{"formula": "rhombohedral Ga₃Al₂Sb₅", "sg": "R3m", "xc": "SevenNet-0 (machine-learned potential)", "ΔH_f [eV/atom]": -0.2}
{"formula": "hexagonal NbVN₂", "sg": "P-6", "xc": "DFT (r2SCAN)", "remark": "doubtful: it includes the strain energy of another functional's geometry", "ΔH_f [eV/atom]": -1.3}
{"formula": "monoclinic Ga₃As₂PO₁₂", "sg": "C2", "xc": "DFT (r2SCAN)", "ΔH_f [eV/atom]": -1.9}
{"formula": "monoclinic Ta₂SSe₃", "sg": "Pm", "xc": "rev-vdW-DF2", "remark": "doubtful: it includes the strain energy of another functional's geometry", "ΔH_f [eV/atom]": -0.9}